DFT results

* on-surface decomposition of Mo(N(CH3)2)4* to Mo(N(CH3)2)3* and N(CH3)2* on Mo(321) with an C coverage of 7.2 per nm², 1.67 nm² of surface per periodic cell: RPBE//rev-vdW-DF2 (remark: this method puts whole depositions too far uphill; the surface itself rearranges; an adsorbed state may be short-lived) reaction energy at infinite separation of the adsorbed species -2.93 eV
* the reaction HI* → H* + I* on Si/Ti-terminated Ti5Si3(0001): rev-vdW-DF2 (remark: not checked against measurements; the program warned about an electronic state) reaction energy at infinite separation of the adsorbed species -3.44 eV
* α-cristobalite SiO2(101) with 4.9 single silanols per nm², reaction O-Zr(NEtMe)3* + OH → O-Zr(NEtMe)2(OH)* + NEtMe (ligand's substitution by a radical; following O-H* + Zr(NEtMe)4 → O-Zr(NEtMe)3* + HNEtMe; the grafted Zr is bonded to one O and one OH of the surface), 1.63 nm² cell: RPBE//r2SCAN+rVV10 (remark: not checked against measurements) net reaction energy including product desorption, from separated reactants to separated products -2.37 eV
* the reaction SiH4* → SiH3* + H* on Co/Si-terminated CoSi(100) precovered with 3.4 CO per nm², 1.17 nm² cell: rev-vdW-DF2 (remark: not checked against measurements; it may split as it lands) reaction energy at infinite separation of the adsorbed species -0.30 eV
* bond scission of adsorbed CH2C(O)CHC(CH2)O that gives CH2C(O)CHC(CH)O* and H* on iridium (100): optB88-vdW//rev-vdW-DF2 (remark: not checked against measurements) reaction energy at infinite separation of the adsorbed species 0.02 eV
* the reaction Hf(NH3)Cp2Cl2* → HfCp2Cl2* + NH3* on Hf/N-terminated HfN(100): r2SCAN+rVV10//rev-vdW-DF2 (remark: this method puts whole depositions too far uphill) reaction energy at infinite separation of the adsorbed species -0.90 eV
* CH2NC* → CH2* + CN* on Si-terminated Mo5Si3(110): RPBE//rev-vdW-DF2 (remark: not checked against measurements) reaction energy at infinite separation of the adsorbed species -0.35 eV
* reaction Cu(hfac)* + H* → Cu* + Hhfac* on Al/Cu-terminated η2-CuAl(001) (axes b < c < a), Hhfac: hexafluoroacetylacetone (enol), hfac: hexafluoroacetylacetonate: rev-vdW-DF2 (remark: this method puts whole depositions too far uphill) reaction energy at infinite separation of the adsorbed species 0.43 eV
* elementary step AlH(CH3)2Cl* + NiCl* → AlH(CH3)Cl* + Ni(CH3)Cl* on Al-terminated NiAl(100): rev-vdW-DF2 (remark: this method puts whole depositions too far uphill; a bond is so stretched that an adsorbate may be little more than its pieces) reaction energy at infinite separation of the adsorbed species -0.41 eV
* the reaction PH3* → PH2* + H* on Al-terminated Ni2Al3(10-11): r2SCAN+rVV10//rev-vdW-DF2 (remark: not checked against measurements) reaction energy at infinite separation of the adsorbed species -1.26 eV
* hydrogen-terminated Ge(001)-2×1 surface, reaction Ge2H6(g) + H* → GeH3* + GeH4(g) (exchange with a surface group; the molecule's Ge atom gives one of its own H atoms to the leaving group, and takes the surface's) at a surface Sn atom next to Ge, cell cross-section 2.56 nm² parallel to the surface: ωB97M-V//r2SCAN+rVV10 (remark: not checked against measurements; the path's product lies well above the lowest) net reaction energy including product desorption, from separated reactants to separated products 0.87 eV, reaction energy ΔE, separated reactants → adsorbed products (before desorption) 0.65 eV, desorption energy of the gaseous product 0.22 eV
* the reaction Si2H6* → 2 SiH3* on Ni/Si-terminated NiSi(010) (axes b < a < c): rev-vdW-DF2 (remark: not checked against measurements; an adsorbate has partly split; a pose with a barely broken bond is lower) reaction energy at infinite separation of the adsorbed species -0.31 eV
* Si(100)-(2×1) with one Si–OH and one Si–H on every dimer (same-side OH ordering along the row), reaction O-H* + O-Zr(C5H5)(NMe2)2* → (O)2Zr(C5H5)(NMe2)* + HNMe2 (later ligand exchange; following O-H* + ZrCp(NMe2)3 → O-Zr(C5H5)(NMe2)2* + HNMe2; the grafted Zr is bonded to one O of the surface), calculated in a cell of 1.18 square nanometers: RPBE//r2SCAN+rVV10 (remark: not checked against measurements; may be largely strain) energy of reaction including desorption of the gaseous product -0.57 eV, energy change to the adsorbed products, before desorption -0.31 eV, desorption energy of the gas-phase product -0.26 eV
* reaction Ru(CH3NC(CH3)NCH2)(Me-amd)* → Ru(Me-amd)* + CH3NC(CH3)NCH2* on Al/Ru-terminated RuAl(110), Me-amd: N,N'-dimethylacetamidinate: rev-vdW-DF2 (remark: this method puts whole depositions too far uphill) reaction energy at infinite separation of the adsorbed species 0.42 eV
* reaction BC* → B* + C* on Al/Co-terminated CoAl(110): optB88-vdW//rev-vdW-DF2 (remark: not checked against measurements) reaction energy at infinite separation of the adsorbed species -0.67 eV
* the reaction HCOOH* → COOH* + H* on Ru(10-15) precovered with 1.8 (EtCp) per nm², 1.69 nm² cell: rev-vdW-DF2 (remark: not checked against measurements; an adsorbed state may be short-lived) reaction energy at infinite separation of the adsorbed species -0.67 eV
* uncovered (010) surface of beta-phase Ga2O3, etch step *OH + *OH → *O + H2O(g) (H2O forming from OH and a neighbouring OH; once the site has reacted with 2 HF), computational cell spanning 1.37 nm² in the surface plane: rev-vdW-DF2//r2SCAN+rVV10 (remark: not checked against measurements; the initial surface may have a lower form; the product is barely a minimum; the surface is metastable, as it has a lower form) ΔE_r with products still adsorbed 1.60 eV
* h-La2O3(0001), bare, etch step *La + *OH + HBr(g) → *La-Br + H2O(g) (HBr turning OH into H2O; once the site has reacted with 1 HBr), computational cell spanning 1.20 nm² in the surface plane: r2SCAN+rVV10 (remark: not checked against measurements; other bonds change too) energy of the separated products relative to the separated reactants for the best site found -0.69 eV
* reaction TaCp2* → Ta(Cp)* + (Cp)* on N-terminated ε-TaN(10-11): RPBE//rev-vdW-DF2 (remark: this method puts whole depositions too far uphill) reaction energy at infinite separation of the adsorbed species -0.25 eV
* elementary step Zr(CH3)2* → Zr(CH3)* + CH3* on the Al-terminated D0₂₃-ZrAl3(110) slab: r2SCAN+rVV10//rev-vdW-DF2 (remark: this method puts whole depositions too far uphill) reaction energy at infinite separation of the adsorbed species 0.59 eV
* the reaction CHC(O)CHC(O)O* + O* → CC(O)CHC(O)O* + OH* on Rh(100): rev-vdW-DF2 (remark: not checked against measurements) reaction energy at infinite separation of the adsorbed species -0.06 eV
* CH3O* → CH3* + O* on Si-terminated HfSi(210) (b < c < a): RPBE//rev-vdW-DF2 (remark: not checked against measurements) reaction energy at infinite separation of the adsorbed species -0.40 eV
* dissociation of MoN(PF3)2* into MoN(PF3)* and PF3* on Mo/N-terminated β-Mo2N(001): rev-vdW-DF2 (remark: this method puts whole depositions too far uphill; a ligand is bound by another atom than usual) reaction energy at infinite separation of the adsorbed species -0.07 eV
* Cl-covered Si0.5Ge0.5(100) surface (2×1, 1 Cl on each dimer atom), etch step (*Si)GeCl3 + *Si-Cl → *Si-*Si + GeCl4(g), where the two that stay were already bonded before the step (GeCl4 leaving, with a neighbour's Cl; once the site has reacted with 2 HCl), initial coordination shell of the reacting Ge: 3 Cl at 2.15, 2.15 and 2.15 Å plus 1 Si at 2.43 Å, scissile bond 2.43 Å, supercell area 1.22 nm²: rev-vdW-DF2//r2SCAN+rVV10 (remark: r2SCAN+rVV10 missed its lab check on desorption; includes the strain of a crowded layer; may include the relief of strain in an etched pit; one random arrangement of the alloy) ΔE for the reaction giving separated products 1.77 eV
* elementary step Pt(CH3)2(CO)2* + * → Pt(CH3)2(CO)* + CO* on Pt(111): rev-vdW-DF2 (remark: this method puts whole depositions too far uphill) reaction energy at infinite separation of the adsorbed species -0.30 eV
* reaction Ni(iPr-dad)* + O* → Ni* + CH3CH(CH3)NCH(O)CHNCH(CH3)CH3* on Ni(111), iPr-dad: 1,4-diisopropyl-1,4-diazabutadiene: rev-vdW-DF2 (remark: this method puts whole depositions too far uphill) reaction energy at infinite separation of the adsorbed species 1.47 eV
* hydroxylated monoclinic HfO2(001) surface bearing 7.6 bridging OH per nm², reaction O-H* + O-Ta(NMe2)4* → (O)2Ta(NMe2)3* + HNMe2 (later ligand exchange; following O-H* + Ta(NMe2)5 → O-Ta(NMe2)4* + HNMe2; the grafted Ta is bonded to two O and one OH of the surface), calculated in a cell of 1.06 square nanometers: r2SCAN+rVV10 (remark: not checked against measurements; other bonds change too) energy of reaction including desorption of the gaseous product -0.04 eV, desorption energy of the gas-phase product 0.90 eV
* reaction Cu(cyclo[CCHCHCHCH])(P(CH3)3)* → Cu(P(CH3)3)* + cyclo[CCHCHCHCH]* on Al/Cu-terminated θ-CuAl2(101): RPBE//rev-vdW-DF2 (remark: this method puts whole depositions too far uphill) reaction energy at infinite separation of the adsorbed species -0.37 eV
* sp²-bonded amorphous phase of BN, reaction B-N + HBr → B-Br + H-N of one molecule with one B-N bond, one bond selected for low E_TS, r = 1.44 Å, CN(attacked B) = 3 N, CN(leaving N) = 3 B, θ(B–N–B) = 106° and 112° relative to the bond: PBE0-D3(BJ) on r2SCAN+rVV10 geometries (remark: the same calculation in r2SCAN+rVV10 missed its lab check on reaction energies; the glass is a bond-switching model; the molecule falls apart with no barrier; the attacked bond doesn't fully break) ΔE_r with respect to the isolated gas molecule and the empty glass host (exothermic if < 0) -1.27 eV
* amorphous-phase Ta2O5, reaction Ta-O + HCl → Ta-Cl + H-O of one molecule with one Ta-O bond, for one representative 1.9 Å Ta–O bond, attacked Ta coordinated by 6 O, leaving O by 2 Ta, Ta–O–Ta angle 141°: PBE0-D3(BJ) on r2SCAN+rVV10 geometries (remark: the same calculation in r2SCAN+rVV10 missed its lab check on reaction energies; a learned potential made the glass; other bonds change too; the search is unsure in glasses with a metal; the molecule splits at another bond first; the attacked bond doesn't fully break) ΔE_r with respect to the isolated gas molecule and the empty glass host (exothermic if < 0) 1.01 eV
* reaction TiCp2* → Ti(cyclo[CCHCHCHCH])(Cp)* + H* on Si-terminated C49-TiSi2(021) (axes a < c < b): r2SCAN+rVV10//rev-vdW-DF2 (remark: this method puts whole depositions too far uphill; the surface itself rearranges) reaction energy at infinite separation of the adsorbed species -1.15 eV
* amorphous SiC:H dielectric whose H atomic fraction is 42% (represented by Si40C44H60), reaction Si-C + HBr → Si-Br + H-C of one molecule with one Si-C bond, one representative site: d(Si–C) = 1.92 Å, attacked Si neighbors 4 C, leaving C neighbors 2 H + 2 Si, ∠Si–C–X = 103°, 109°, 120° from this bond: r2SCAN+rVV10 (remark: this method missed its lab check on reaction energies; the glass is a bond-switching model) ΔE_r with respect to the isolated gas molecule and the empty glass host (exothermic if < 0) 2.25 eV